With DFT (r2SCAN), we obtain for a (100) slab of tetragonal Al<sub>4</sub>As<sub>3</sub>GaP<sub>2</sub> [I-4m2] (5.9 Å thin film) a surface energy of 0.96 J m⁻².
Calculations on a (001) slab of γ-MnO<sub>2</sub> [C2/m] (19.6 Å thin film) with DFT (PBEsol) (remark: not the ground state) yield a surface energy of 0.80 J m⁻².
With DFT (r2SCAN), we obtain for a (001) slab of tetragonal Fe<sub>4</sub>P<sub>2</sub>Sc [P4<sub>2</sub>/mnm] (5.3 Å thin film) (remark: doubtful) a surface energy of 1.90 J m⁻².
Calculations on the (11-20) surface of Ti4InSnC2 [P-6m2] (4.7 Å film) with DFT (r2SCAN) yield a surface energy of 2.20 J m⁻².
With DFT (PBEsol), we obtain for a (100) slab of tetragonal BaMnP<sub>2</sub>Rh [I-4m2] (7.8 Å thin film) a surface energy of 1.38 J m⁻².
With DFT (r2SCAN), we obtain for the (010) surface of CaO2 [C2/c] (7.1 Å film) a surface energy of 1.39 J m⁻².
Calculations on a (010) slab of orthorhombic BaFeO<sub>5</sub>Sr<sub>2</sub> [Immm] (11.7 Å thin film) with DFT (LDA) (remark: doubtful: it includes the strain energy of another functional's geometry) yield a surface energy of 1.46 J m⁻².
With PET-OMAD-S (machine-learned potential), we obtain for a (0001) slab of rhombohedral Al<sub>2</sub>Nb<sub>2</sub>Ti<sub>3</sub> [R-3m] (20.0 Å thin film) a surface energy of 2.47 J m⁻².
Calculations on a (010) slab of monoclinic Cu<sub>2</sub>MgSSe<sub>3</sub>Si [Cm] (11.9 Å thin film) with PET-OMat-S+D3(BJ) (machine-learned potential) yield a surface energy of 0.80 J m⁻².
With r2SCAN+rVV10, we obtain for a (101) slab of tetragonal MgTi [P4/nmm] (10.9 Å thin film) a surface energy of 1.60 J m⁻².
With DFT (PBEsol), we obtain for a (11-20) slab of rhombohedral BeCs<sub>4</sub>P<sub>2</sub> [R-3m] (12.0 Å thin film) a surface energy of 0.25 J m⁻².
With DFT (r2SCAN), we obtain for a (10-10) slab of trigonal Al<sub>6</sub>La<sub>2</sub>Pd [P-3m1] (10.5 Å thin film) a surface energy of 0.93 J m⁻².
With WC, we obtain for the (001) surface of InSn2 [I4/mmm] (7.4 Å film) a surface energy of 0.54 J m⁻².
Calculations on a (10-10) slab of hexagonal PdPt<sub>3</sub> [P6<sub>3</sub>/mmc] (9.4 Å thin film) with r2SCAN+D3(BJ)-ATM yield a surface energy of 1.56 J m⁻².
Calculations on a (001) slab of tetragonal Co<sub>4</sub>P<sub>2</sub>Zr [P4<sub>2</sub>/mnm] (5.2 Å thin film) with DFT (r2SCAN) (remark: doubtful) yield a surface energy of 2.32 J m⁻².
Calculations on a (110) slab of tetragonal Pd<sub>2</sub>Sc<sub>3</sub>Zn [P4/mmm] (4.7 Å thin film) with DFT (LDA) (remark: doubtful: it includes the strain energy of another functional's geometry) yield a surface energy of 1.60 J m⁻².